Within LAK on r²SCAN geometries, an H atom (of a hydroxyl; nearest O at 0.969 and 1.99 Å; its O has Ga at 1.96 Å (which has 5 O), Ga at 1.98 Å (5 O)) at interstitial H (charge -1; as a hydroxyl; nearest metals Ga at 2.3 Å, Ga at 2.4 Å, Ga at 2.4 Å, Ga at 2.9 Å and Ga at 3.0 Å) in amorphous gallium-zinc oxide (5:1 Ga:Zn) (remark: such values missed their lab check, which had only other elements; a learned potential made the glass; metals trap two of the electrons, and in HSE06 such forms are almost never as stable as charge +1) is found to have a nuclear quadrupole coupling constant C_Q of ²H of 0.278 MHz and an asymmetry parameter η of the electric field gradient tensor of 0.05.
Within DD-PBE0 on HSE06 geometries, a defect pair of a vacancy on the Si sublattice and a Mg substitutional on Si (V(Si)–Mg(Si)) in 4H-SiC (4H polytype, charge +1, spin 3/2, on the quasi-cubic site of Si and the quasi-cubic site of Si, about C1 symmetry, nucleus: Mg with 4 C at 2.10 to 2.49 Å, part of the defect, 3.6 Å from the atom with the most spin) (remark: a state with opposed spins is lower; the ground state is unsure) is found to have a magnesium-25 quadrupole coupling constant eQV_zz/h of -15.0 MHz and a net unpaired spin inside the atomic Voronoi polyhedron of 0.049 electrons.
the gas-phase dissociative ionization e⁻ + HfCpH → HfCp + H⁺ + 2 e⁻ was studied in CCSD(T)//ωB97X-D3(BJ) (remark: not checked against measurements; a ground state's spin is unsure; a structure keeps a stray imaginary mode; spin-contaminated), where its thermochemical threshold at 0 K equals 16.54 eV.
Within HSE06 (partly with r²SCAN force constants) + T-matrix and Boltzmann transport, a C substitutional on O (C(O)) in monoclinic HfO2 [P21/c, No. 14] (O site with CN = 3, q = -2, excl. free-carrier scattering, direction-averaged) (remark: the same calculation in r2SCAN missed its lab check on dopants that give free carriers; the defect's scattering is probably a little low; the host's anharmonic force constants fit less well than usual) is found to have a threshold defect concentration (10% decrease in lattice thermal conductivity κ_lat, 300 K) of 5.2e+19 per cm³ and a threshold defect concentration (50% decrease in lattice thermal conductivity κ_lat, 300 K) of 9.4e+20 per cm³.
Within B2GP-PLYP-D3(BJ)//ωB97X-D3(BJ), the gas-phase dissociative ionization e⁻ + RhCp(SMe2) → Rh(SMe2)⁺ + Cp + 2 e⁻ (remark: not checked against measurements; a ground state's spin is unsure) is found to have a thermochemical threshold at 0 K of 9.51 eV.
gaseous SnMe3(OSiMe3) was studied in PBE0-D3(BJ), where its central-atom-to-ligand Sn-C distance equals 2.132 Å, its central-atom-to-ligand Sn-O distance equals 1.976 Å, its IAO partial charge of the central Sn atom equals 1.38 e and its Bader charge of the central Sn atom equals 1.83 e.
a rock-salt MgO supercell with 4 of its 16 Mg atoms replaced by Be (one quasi-random arrangement, film strained +1% biaxially in the (001) plane, P1 structure) was studied in r²SCAN+rVV10 (remark: not checked against measurements), where its oxygen character of the valence-band-edge states equals 0.97, its normalised weight w_O at the conduction band edge equals 0.51, its normalised weight w_Mg at the conduction band edge equals 0.34 and its normalised weight w_Be at the conduction band edge equals 0.15.
gaseous W(OH)4 (name: tetrahydroxotungsten) was studied in ωB97M-V//ωB97X-D3(BJ), where its contribution of tungsten 5d atomic orbitals to the molecular orbital holding the excess electron in the relaxed anion equals 76 %, its contribution of oxygen 2p atomic orbitals to the molecular orbital holding the excess electron in the relaxed anion equals 10 %, its contribution of hydrogen 1s atomic orbitals to the molecular orbital holding the excess electron in the relaxed anion equals 7 %, its proportion of the added electron's orbital lying outside the occupied shells of the free atoms at the optimized anion geometry equals 5 % and its excess-electron orbital RMS radius (optimised anion) equals 1.4 Å.